First-principles data

When a Hf-on-Ge substitution next to a N-on-O substitution in alpha-quartz GeO2 is calculated with HSE, the binding energy (positive if they attract) (Fermi level at mid-gap) is -0.51 eV, the binding energy (positive if they attract) (Fermi level at the conduction band's bottom) is -0.62 eV and the binding energy (positive if they attract) (between neutral defects) is -0.51 eV.
When a Li-on-Mg substitution in cubic Mg6O8Zr (space group Fm-3m, no. 225) is calculated with r²SCAN with HSE06 band edges (remark: further charges may be stable; The perfect crystal gains by a distortion that a defect or a carrier set off in another calculation, so it is probably unstable at 0 K, and these numbers are for the undistorted form), the zero phonon line (electron capture at charge 0) is 5.08 eV, the relaxation energy (electron capture at charge 0) is 1.17 eV, the mean phonon energy (electron capture at charge 0) is 64 meV, the lower bound on the Huang Rhys factor (electron capture at charge 0) is 18.3, the classical barrier to nonradiative capture (electron capture at charge 0) is 3.26 eV and the emission peak if radiative (electron capture at charge 0) is 3.91 eV.
We ran CCSD(T) embedded in RPA+ on Al migration by the interstitial mechanism in BN (zinc-blende, charge +1) (remark: At the highest saddle the closed shell isn't the lowest electronic state; A doubles amplitude reaches 0.18, so one determinant may be a poor start; this method missed its lab check) and found that its migration barrier (in all three dimensions) is 4.16 eV.
We ran r²SCAN on the (0001) facet of trigonal Ba3Bi2CaO9 (space group P-3m1, no. 164) (terminated by half a layer of Ca, with Ba beneath, from the bulk band edges) and found that its electron affinity is 3.10 eV.
When a S-on-Se substitution in trigonal AlSe3Si (space group P-31m, no. 162) is calculated with r²SCAN+rVV10 with HSE06 band edges, the emission width at 300 K (hole capture at charge -2) is 0.40 eV.
When the (100) facet of orthorhombic AuSn (space group Pnma, no. 62) (Au-terminated, with Sn beneath) is calculated with r²SCAN, the surface energy is 0.69 J/m2.
We ran r²SCAN+rVV10 on a neutral missing Te atom in monoclinic CuInSTe (space group Cc, no. 9) (in the tellurium-rich limit) and found that its unrelaxed formation energy is 3.27 eV and its change of net moment is 0.0 μB.
We ran r²SCAN+rVV10 on the (1-10) facet of triclinic Tm2(C2O4)3·6H2O (space group P-1, no. 2) (terminated by 3 H, with OH2 (out of O3H2), H, 2 O, 2 O (out of O3H2) and C beneath) and found that its surface energy is 0.34 J/m2.